{"formula": "La2Ni2GeAs", "sg": "P-6m2, no. 187", "case": "neutral Ge_As, 24 atoms per supercell, pure elements as reference", "xc": "optB86b-vdW", "remark": "doubtful: it includes the strain energy of another functional's geometry", "formation energy [eV]": 1.11}
{"formula": "CoPt2Ni2Si4", "case": "slab model of the (11-20) surface, roughly 8 angstroms thick", "xc": "DFT (r2SCAN)", "E_vac − E_F [eV]": 4.97}
{"formula": "L12 TiPt3", "sg": "Pm-3m", "case": "Ce substituting for Ti, 1 in 8", "xc": "DFT (PBEsol)", "substitution energy [eV]": 0.45}
{"formula": "Ba5O4", "sg": "I4/m, no. 87", "xc": "DFT (r2SCAN)", "volume [Å^3/atom]": 24.3}
{"formula": "Sc2CrC2 (001)", "sg": "C2/m, no. 12", "case": "16.5-Å-thick slab", "xc": "DFT (PBEsol)", "E_vac − E_F [eV]": 3.39}
{"formula": "YAsSe (010)", "sg": "Pnma, no. 62", "case": "5.8-Å-thick slab", "xc": "WC", "computed band gap [eV]": 0.00}
{"formula": "Pd5Al6", "sg": "C2/m, no. 12", "case": "Zn_Al (12-fold site), 1 of 30 replaced", "xc": "DFT (PBEsol)", "substitution energy [eV]": 0.49}
{"formula": "Zr4CO", "sg": "Pnc2, no. 30", "case": "neutral Zr_i, 24 atoms per supercell, pure elements as reference", "xc": "optPBE-vdW", "remark": "doubtful: it includes the strain energy of another functional's geometry", "formation energy [eV]": 5.09}